Computed values

Task: estimate the HSE06 result for vanadium on W's site beside C on S's site in free-standing monolayer 2H-WS2 (remark: such sites, shapes and spins missed their lab check).
Answer: distance from V to the nearest C atom, charge state q = 0 2.00 Å, V Bader charge, charge state 0 1.48 e, distance from C to the nearest V atom, charge state q = 0 2.00 Å, C Bader charge, charge state 0 -0.97 e, N_↑ − N_↓ (q = -1) 0.0 Bohr magnetons and distance from V to the nearest C atom, charge state q = -1 1.93 Å